wurtzite-type Ga0.67Sc0.33N(0001) capacitor with Ru-terminated RuAl(001) electrodes at zero bias, 8 cation planes thick, ordered alloy with zigzag chains of the rarer cation, CsCl-type RuAl strained to fit the film, single domain, at the interface that the polarization points toward | r²SCAN+rVV10 (remark: not checked against measurements; an interface reacted) | density of atomic contacts across the interface between film-side N and electrode-side Al 1.2 per nm² | minimum distance between N in the film and Al in the electrode 1.98 Å | mean contact distance d(N_film–Al_electrode) 1.98 Å | density of atomic contacts across the interface between film-side N and electrode-side Ru 11.7 per nm² | minimum distance between N in the film and Ru in the electrode 2.02 Å | mean contact distance d(N_film–Ru_electrode) 2.32 Å